TiNbN$_2$ (P4/mmm, #123), (110) plane strained biaxially by +2.4%, remaining dimensions unchanged by GGA-PBEsol (remark: doubtful) → ⟨v$_F$⟩ 7.198 10⁵ m/s
thulium antimonide (TmSb) (P6$_3$/mmc, #194) by GGA-PBE → ⟨v$_F$⟩ 0.680 10⁵ m/s, spin polarization near the Fermi level -85.90 %, highest spin moment of any atom 1.456 Bohr magnetons, E − E$_{rocksalt}$ 39.34 meV per atom
Mn$_2$PBr (P3m1, #156) by LDA → ⟨v$_F$⟩ 1.733 10⁵ m/s, highest spin moment of any atom 3.583 Bohr magnetons
AuAlNCl (R3m, #160), at the lattice parameters of AgAlNCl by PBE+D3(BJ) (remark: doubtful) → ⟨v$_F$⟩ 2.037 10⁵ m/s
LiRhPtBi (F$\bar{4}$3m, #216), at p = 6 GPa by rSCAN → ⟨v$_F$⟩ 3.314 10⁵ m/s
B2 TiCu (Pm-3m) by GGA-PBE → ⟨v$_F$⟩ 3.061 10⁵ m/s, highest spin moment of any atom 0.517 Bohr magnetons
CoTi (Pm$\bar{3}$m, #221), at p = 6 GPa by GGA-PBE (remark: doubtful) → ⟨v$_F$⟩ 3.173 10⁵ m/s
4H-gold, +1.5% axial strain along [0001] at fixed cross-section by TPSS → ⟨v$_F$⟩ 13.15 10⁵ m/s